First-principles data

compound	symmetry	system	functional	remark	result
h-BN	No. 194	Be incorporated on the B sublattice neighboring Be incorporated on the B sublattice, at the measured lattice, charge +1, spin 3/2, about C1 symmetry, nucleus: N with 2 B at 1.42 to 1.44 Å and 1 Be at 1.57 Å, 2.75 Å from the atom with the most spin	PBEsol on HSE06 geometries	-	¹⁴N Fermi contact hyperfine constant 1.46 MHz; dipolar hyperfine coupling T of ¹⁴N (A∥ = A_iso + 2T) 3.95 MHz; C_Q(¹⁴N) 3.02 MHz; spin density integrated over the atom's Voronoi cell 0.250 electrons
GaN	-	P incorporated on the N sublattice neighboring Cd incorporated on the Ga sublattice, charge 0, spin 1/2, about Cs symmetry, nucleus: N with 3 Ga at 1.90 to 1.92 Å and 1 Cd at 2.13 Å, 3.46 Å from the atom with the most spin, mean of 3 alike	r2SCAN on HSE06 geometries	in a test radical the isotropic part was over 25% off the all-electron value	¹⁴N Fermi contact hyperfine constant 5.93 MHz; dipolar hyperfine coupling T of ¹⁴N (A∥ = A_iso + 2T) 3.97 MHz
wurtzite AlN	P63mc	Zn on Al's site next to Zn on Al's site, charge -1, spin 1/2, about Cs symmetry, nucleus: N with 4 Al at 1.88 to 1.90 Å, 2.95 Å from the atom with the most spin, mean of 2 alike	PBEsol on HSE06 geometries	-	¹⁴N Fermi contact hyperfine constant 0.52 MHz; dipolar hyperfine coupling T of ¹⁴N (A∥ = A_iso + 2T) 1.04 MHz; C_Q(¹⁴N) 0.15 MHz; spin density integrated over the atom's Voronoi cell 0.018 electrons
Si2N2O	Cmc21	Al on Si's site next to Al on Si's site, charge +1, spin 3/2, about C1 symmetry, nucleus: N with 2 Si at 1.77 to 1.78 Å and 1 Al at 1.89 Å, 2.91 Å from the atom with the most spin	DFT-HSE06	-	¹⁴N Fermi contact hyperfine constant 7.69 MHz; dipolar hyperfine coupling T of ¹⁴N (A∥ = A_iso + 2T) 11.8 MHz; C_Q(¹⁴N) 4.52 MHz; η_Q 0.33; spin density integrated over the atom's Voronoi cell 0.751 electrons; PAW-sphere s spin population of the atom 0.018 electrons
beta-N₄Si₃	-	Hg incorporated on the Si sublattice, charge -3, spin 1/2, about Cs symmetry, nucleus: N with 3 Si at 1.72 to 1.77 Å, 3.09 Å from the atom with the most spin, mean of 2 alike	DD-PBE0 on HSE06 geometries	this charge is never the stable one	¹⁴N Fermi contact hyperfine constant 2.69 MHz; dipolar hyperfine coupling T of ¹⁴N (A∥ = A_iso + 2T) 0.88 MHz; C_Q(¹⁴N) -2.33 MHz; spin density integrated over the atom's Voronoi cell 0.022 electrons